Computed values

According to r²SCAN+U+rVV10, KFe3Cl12 (space group R3c) has a magnetisation of 0.29 T and a spin polarisation at Fermi level of 100 %.

At the DFT (r2SCAN) level, D019 TiCo3 (space group P6_3/mmc) shows a magnetisation of 0.80 T and a spin polarisation at Fermi level of -80 %.

At the DFT (r2SCAN) level, Ca3Gd2Sb3O14 (space group C2/m) shows a magnetisation of 0.52 T and a spin polarisation at Fermi level of 98 %.

According to r²SCAN+rVV10, TlYbInTe3 (space group Cmcm) has a magnetisation of 0.004 T and a spin polarisation at Fermi level of -75 %.

According to DFT (r2SCAN), Ti3Fe2Zn3 (space group P-62m) has a magnetisation of 0.050 T and a spin polarisation at Fermi level of -36 %.

According to DFT (r2SCAN), RbBa2PuO6 (space group P2_1/c) has a magnetisation of 0.063 T.

At the r²SCAN+U level, RbPuGe2Cl8 (space group P-1) shows a magnetisation of 0.15 T.

At the DFT (r2SCAN) level, SrAlF6 (space group R-3m) shows a magnetisation of 0.12 T and a spin polarisation at Fermi level of -100 %.

At the r²SCAN+U level, MgFeIrO6 (space group P-31c) shows a magnetisation of 0.38 T and a spin polarisation at Fermi level of -85 %.

At the DFT (r2SCAN) level, Fr5IrO6 (space group C2/m) shows a magnetisation of 0.083 T and a spin polarisation at Fermi level of 100 %.

According to DFT (r2SCAN), Nb6CoAl (space group Pm-3) has a magnetisation of 0.093 T and a spin polarisation at Fermi level of 34 %.

According to r²SCAN+rVV10, C10H16N6NiO6 (space group P2_1/c) has a magnetisation of 0.064 T.

According to DFT (r2SCAN), MgTiFe4 (space group F-43m) has a magnetisation of 1.07 T and a spin polarisation at Fermi level of -76 %.

At the r²SCAN+U level, CsRb2CeF6 (space group P21/c) shows a magnetisation of 0.050 T.

According to r²SCAN+U, V3O4F2 (space group Pc) has a magnetisation of 0.61 T.

According to r²SCAN+U, Ni2PaTeO8 (space group Cmmm) has a magnetisation of 0.25 T and a spin polarisation at Fermi level of 64 %.